When Pb4La2SnTe9 [C2/m] is calculated with r2SCAN+rVV10, the bulk modulus is 31 GPa. We ran DFT-r2SCAN on wadsleyite (Mg2SiO4) and found that its bulk modulus is 172 GPa. In experiments on it, the bulk modulus is 167 GPa (wadsleyite, anhydrous, K' = 4.3). When PbO2 [P-1] is calculated with DFT-r2SCAN, the bulk modulus is 39 GPa. Experimentally, PbO2 (P42/mnm) has a bulk modulus of 170 GPa. We ran DFT-r2SCAN on Ca2CuAlAs2Se [P2/m] and found that its bulk modulus is 65 GPa.